Calculated properties

## CaLaMg<sub>2</sub>Ag<sub>4</sub> [R-3m, rhombohedral]
DFT-r2SCAN results
mean Bader charge (Ca): 1.37 e
mean Bader charge (La): 1.37 e
mean Bader charge (Mg): 1.35 e
mean Bader charge (Ag): -1.36 e

## Sc<sub>2</sub>Pd [P-62m, hexagonal]
DFT-r2SCAN results
mean interband ε2 from 800 to 2500 nm: 25